DFT results

DFT-PBEsol run on Ge₂N₂O (010) in Cc, 5.4 Å thick finished: surface energy = 1.10 J/m2
DFT-PBEsol run on PdPt3 in Pm-3m, (111) surface, 9.1 Å film (remark: doubtful: it includes the strain energy of another functional's geometry) finished: surface energy = 1.97 J/m2